Simulation summary

Compound & Case & Theory & Average interatomic distance in the bonds that stretch [Å] \\
\hline
hydroxylated α-cristobalite SiO2(101) (single silanols, 4.9 OH/nm²) & band of the Si-O stretch of OH bonded to Si (mixed with the bend of OH bonded to Si; motion of the slab's own bonds; 5 modes per cell) at the reacting site before the step O-SiMe3* + SiCl4 → O-SiCl3* + SiMe3Cl (earlier: SiMe3(NMe2) binds at O-H and loses NMe2 as HNMe2), supercell cross-section 1.6 nm² & rev-vdW-DF2 & 1.644 \\